{"compound": "Cs6AuCuO2", "space_group": "P-6m2", "method": "MACE-MPA-0 (machine-learned potential)", "average volume per atom [Å^3/atom]": 39.4}
{"compound": "BaSrBi", "space_group": "Imm2", "method": "PET-OMat-S (machine-learned potential)", "average volume per atom [Å^3/atom]": 43.6}
{"compound": "Si2GeO6", "space_group": "C222", "system": "+3% biaxial strain in the (100) plane, other dimensions held", "method": "DFT-PBEsol", "remark": "doubtful", "distance from germanium to the closest atom in its first coordination shell [Å]": 1.770, "first-shell Ge bond distance (max.) [Å]": 1.770}
{"compound": "TiMo3S6Se2", "system": "sheet, +3% biaxial strain in its plane", "method": "DFT-HSE06", "remark": "doubtful: the step to a band edge, which was taken from another method's bands, may not hold here", "electron affinity χ [eV]": 5.80}
{"compound": "WP2", "space_group": "C2/m", "system": "ε_[001] = +2.4%, uniaxial", "method": "DFT-r2SCAN", "electronic DOS in a window of about ±0.2 eV centered on the Fermi energy [states/eV per atom]": 0.235, "energy relative to the unstrained structure [meV atom⁻¹]": 8.165, "uniaxial stress σ (positive in tension) [GPa]": 7.544}
{"compound": "BaSr2Zr3O9", "space_group": "P-3m1", "method": "rigid-ion Morse (force field)", "remark": "without LO-TO splitting", "maximum zone-center phonon frequency (no LO-TO splitting) [cm-1]": 947}
{"compound": "In3SbP2", "space_group": "I-4m2", "method": "LDA+SOC", "average volume per atom [Å^3/atom]": 27.5}
{"compound": "ordered W0.5Mo0.5N", "space_group": "P-3m1", "method": "DFT-PBE", "remark": "doubtful: the cells may differ in a second way, such as a distortion that only some of them made, so their differences needn't come from the stated change", "electronic DOS in a window of about ±0.4 eV centered on the Fermi energy [states/eV per atom]": 0.460}
{"compound": "Sr2TiGeO6", "space_group": "Fm-3m", "method": "DFT-PBE", "remark": "doubtful", "directionally averaged hole effective mass (harmonic mean) [m₀]": 1.086}
{"compound": "Ba2SrTi3O9", "space_group": "Pmm2", "system": "+2% uniaxial strain along [010], other dimensions held", "method": "MACE-MPA-0 (machine-learned potential)", "remark": "without LO-TO splitting", "maximum zone-center phonon frequency (no LO-TO splitting) [cm-1]": 699}
{"compound": "RuCoIr2Si8", "space_group": "P2/m", "system": "lattice fixed to that of RuCoNi2Si8", "method": "DFT-PBE", "electronic DOS in a window of about ±0.4 eV centered on the Fermi energy [states/eV per atom]": 0.351}
{"compound": "CrRh3", "space_group": "Pm-3m", "method": "DFT-PBE", "electronic DOS in a window of about ±0.2 eV centered on the Fermi energy [states/eV per atom]": 0.996, "average band velocity magnitude at EF [10⁵ m/s]": 4.560, "degree of spin polarisation around EF [%]": 35.60, "largest single-site spin moment (m_max) [μ_B]": 1.817}
{"compound": "Cd6Se5Te", "space_group": "Cm", "method": "DFT-PBEsol", "calculated smallest direct gap [eV]": 0.541}
{"compound": "ordered In0.5Ga0.5P0.5As0.5", "space_group": "P3m1", "method": "DFT (LDA)", "lowest ω_opt(Γ) (< 0 if imaginary) [cm-1]": 53.36}
{"compound": "NiCuZn2", "space_group": "Pmmm", "system": "+2.4% biaxial strain in the (010) plane", "method": "AM05", "average volume per atom [Å^3/atom]": 12.0}
{"compound": "MoTe2", "system": "isolated sheet, -2.4% equibiaxial in-plane strain", "method": "WC+SOC", "calculated E_gap [eV]": 1.03}
{"compound": "Sn7Ge3Si6", "space_group": "Pm", "method": "PET-MAD-S 1.6 (machine-learned potential)", "average volume per atom [Å^3/atom]": 26.9}
{"compound": "HfTe5", "space_group": "Cmcm", "method": "PBE+D3(BJ)", "bulk modulus [GPa]": 27}
{"compound": "ordered In0.5Al0.5As0.5Sb0.5", "space_group": "P3m1", "system": "ε_[11-20] = +1%, uniaxial", "method": "DFT-PBEsol", "calculated E_gap [eV]": 0.00}
{"compound": "Sc2InN3", "space_group": "P-3m1", "system": "-2% biaxial strain in the (10-10) plane", "method": "DFT-r2SCAN", "average volume per atom [Å^3/atom]": 11.4}
{"compound": "InN", "space_group": "P-6m2", "method": "TPSS", "electronic DOS in a window of about ±0.2 eV centered on the Fermi energy [states/eV per atom]": 0.152, "average band velocity magnitude at EF [10⁵ m/s]": 3.949, "energy relative to wurtzite [meV atom⁻¹]": 472.7}
{"compound": "ordered Hg0.5Zn0.5Se", "space_group": "P3m1", "system": "-0.8% (0001) biaxial strain", "method": "SevenNet-0 (machine-learned potential)", "energy relative to the unstrained structure [meV atom⁻¹]": 0.842, "average in-plane stress (tensile positive) [GPa]": -0.626}
{"compound": "TaSbS5", "space_group": "I4mm", "method": "SevenNet-0 (machine-learned potential)", "remark": "without LO-TO splitting", "maximum zone-center phonon frequency (no LO-TO splitting) [cm-1]": 454}
{"compound": "Ge5Si9", "space_group": "R3m", "system": "ε_[0001] = +1.5%, uniaxial", "method": "Tersoff (force field)", "energy relative to the unstrained structure [meV atom⁻¹]": 2.367, "uniaxial stress σ (positive in tension) [GPa]": 2.414}
{"compound": "TiSi2O6", "space_group": "C222", "system": "pressure: 2 GPa", "method": "MACE-MPA-0 (machine-learned potential)", "lowest ω_opt(Γ) (< 0 if imaginary) [cm-1]": -82.22}
{"compound": "Hf2ZrNbO8", "space_group": "Pmm2", "system": "+2% (001) biaxial strain", "method": "DFT-PBEsol", "average volume per atom [Å^3/atom]": 11.1}
{"compound": "Ba2YGaS5", "space_group": "Cmc21", "system": "-0.5% (010) biaxial strain", "method": "DFT-PBEsol", "first-shell S bond distance (max.) [Å]": 2.671, "εzz (z normal to the (010) plane) [%]": 0.615}
{"compound": "CuInSn2O6", "space_group": "Pmm2", "method": "DFT-PBEsol", "average volume per atom [Å^3/atom]": 13.9}
{"compound": "WTiSi2", "space_group": "Pm", "system": "+1.6% uniaxial strain along [100]", "method": "DFT-PBE", "electronic DOS in a window of about ±0.4 eV centered on the Fermi energy [states/eV per atom]": 0.561}
{"compound": "SrHfSb6", "space_group": "Cm", "method": "DFT-PBE", "calculated E_gap [eV]": 0.00}
{"compound": "GeSb", "space_group": "P63/mmc", "method": "DFT-PBE", "calculated E_gap [eV]": 0.00}
{"compound": "cubic K2TeCl6", "system": "pressure: 2 GPa", "method": "B3LYP", "calculated smallest direct gap [eV]": 3.796}